PBE0-D3(BJ)//ωB97X-D3(BJ) gives gaseous SnMe2F (name: fluorodimethyltin) (remark: not checked against measurements) a vertical ionization energy of 8.04 eV, an adiabatic ionization energy of 7.06 eV, a vertical electron affinity of 1.40 eV, an adiabatic electron affinity of 2.02 eV and an anion vertical detachment energy of 2.38 eV.